VNi (space group Pm-3m) by HSE (remark: without LO-TO splitting) => top zone-centre optical mode 286 1/cm
CsSrBiBr6 (space group P-31c) by PET-MAD-S 1.6 (machine-learned potential) (remark: without LO-TO splitting) => top zone-centre optical mode 175 1/cm
MgZrAg (space group P4/nmm) by GGA-PBEsol (remark: without LO-TO splitting) => top zone-centre optical mode 248 1/cm
SnS2, nanosheet by PET-OMAD-S (machine-learned potential) (remark: without LO-TO splitting) => top zone-centre optical mode 351 1/cm
δ-TiH2 (space group Fm-3m), +2% uniaxial strain along [110], other dimensions held by PET-MAD-S 1.6 (machine-learned potential) (remark: doubtful: the cells may differ in a second way, such as a distortion that only some of them made, so their differences needn't come from the stated change; without LO-TO splitting) => top zone-centre optical mode 1317 1/cm
C18H10Cl2 (space group P-1), at 2 GPa by HSE06+D3(BJ) (remark: without LO-TO splitting) => top zone-centre optical mode 3248 1/cm
WMoIrRh (space group Pmmm) by PET-OMat-S (machine-learned potential) (remark: without LO-TO splitting) => top zone-centre optical mode 199 1/cm
NbCr4Al3 (space group P4/mmm) by MACE-MPA-0 (machine-learned potential) (remark: without LO-TO splitting) => top zone-centre optical mode 297 1/cm
LaTlSeTe (space group R3m) by BLYP (remark: without LO-TO splitting) => top zone-centre optical mode 133 1/cm
CI2OS (space group P2_1/c) by rVV10 (remark: without LO-TO splitting) => top zone-centre optical mode 1743 1/cm
Y3PdNiCuSi3 (space group P-6) by SevenNet-0 (machine-learned potential) (remark: without LO-TO splitting) => top zone-centre optical mode 269 1/cm
Ti3VO8 (space group C222) by PET-OMat-S (machine-learned potential) (remark: without LO-TO splitting) => top zone-centre optical mode 775 1/cm